Calculations on KFeH4P4O14 [P-1] with r²SCAN+U+rVV10 yield an elastic stiffness C11 of 74.3 GPa, an elastic stiffness C12 of 22.1 GPa, an elastic stiffness C13 of 30.2 GPa, an elastic stiffness C22 of 83.8 GPa, an elastic stiffness C23 of 33.8 GPa and an elastic stiffness C33 of 76.9 GPa.

Calculations on Ba3Rh7Zn2 [R-3m] with r²SCAN yield an elastic stiffness C11 of 162 GPa, an elastic stiffness C12 of 92.1 GPa, an elastic stiffness C13 of 79.3 GPa, an elastic stiffness C33 of 178 GPa, an elastic stiffness C44 of 34.3 GPa and an elastic stiffness C14 of 8.1 GPa.

Calculations on ScLiSiO4 [Pnma] with r²SCAN yield an elastic stiffness C11 of 208 GPa, an elastic stiffness C12 of 67.7 GPa, an elastic stiffness C13 of 60.0 GPa, an elastic stiffness C22 of 221 GPa, an elastic stiffness C23 of 56.1 GPa and an elastic stiffness C33 of 223 GPa.

With r²SCAN, we obtain for Sn4SbAs5 [I4/mmm] an elastic stiffness C11 of 122 GPa, an elastic stiffness C12 of 65.7 GPa, an elastic stiffness C13 of 26.9 GPa, an elastic stiffness C33 of 164 GPa, an elastic stiffness C44 of 29.6 GPa and an elastic stiffness C66 of 64.3 GPa.